Calculated properties

Within DD-RSH-CAM, an Ir_{C} center in orthorhombic Si2CN4 (space group Aea2, no. 41) is found to have a zero-phonon line energy E_ZPL for capture of a hole by the defect with charge -2 of 4.96 eV, a lattice relaxation energy for hole capture by the -2 charge state of 1.15 eV, a mean phonon energy of the q → q + 1 hole-capture transition with q = -2 of 92 meV, a classical barrier ΔEb for non-radiative hole capture in the -2 charge state of 3.16 eV, a photoluminescence peak energy for radiative recombination of a valence-band hole with the defect in charge state -2 of 3.81 eV and a photoluminescence linewidth at 300 K for recombination of a valence-band hole with the defect in charge state -2 of 0.79 eV. H adatom on Ru(0001) with 3.1 Me-amd per nm² preadsorbed (1.59 nm² cell, Me-amd: N,N'-dimethylacetamidinate) was studied in optB88-vdW//rev-vdW-DF2 (remark: the same calculation in rev-vdW-DF2 missed its lab check on clean surfaces), where its E_form (ref. H2(g)) equals -0.52 eV.